Computed values

- In4GeSb2Te (I-42m): r²SCAN (remark: without spin-orbit coupling) calculated energy gap 0.1 eV
- orthorhombic FeNiO5P (Pnma): HSE calculated energy gap 3.5 eV
- epsilon-Al8Fe5: r²SCAN calculated energy gap 0.0 eV
- β-sodium azide: HSE calculated energy gap 5.3 eV
- tetragonal BF5Li2 (I41/amd): HSE calculated energy gap 10.2 eV
- PbAs2O6 (P-31m): HSE calculated energy gap 3.9 eV
- orthorhombic Cl2Nd2O8Zr3 (Pbcn): r²SCAN+rVV10 (remark: 4f levels left out) calculated energy gap 4.8 eV
- stannite Cu2GeHgTe4 (I-42m): HSE calculated energy gap 0.4 eV